Crystal, Case, Functional, Remark, Result
"Cl/Si(001)-(2×1), Cl-covered everywhere but the reaction site", "reaction SiH4(g) → SiH3* + H* (dissociative adsorption) at the two atoms of one dimer (bare Si and bare Si), periodic surface cell, 2.36 nm²", HSE06-D3(BJ)//r²SCAN+rVV10 with a ωB97M-V cluster correction, not checked against measurements, binding energy before reaction (negative if bound) -0.62 eV; energy of the product relative to the separated reactants -2.43 eV
α-cristobalite SiO2(101) with 4.9 single silanols per nm², "reaction O-GaMe2* + O → O-GaMe(CH2)* + OH (hydrogen abstraction by a radical; following O-H* + GaMe3 → O-GaMe2* + CH4; the grafted Ga is bonded to one O and one OH of the surface), 1.63 nm² cell", HSE06-D3(BJ)//r²SCAN+rVV10, not checked against measurements; no other adsorption site was searched, initial-state adsorption energy ΔE_ads (negative if energetically favourable) -0.20 eV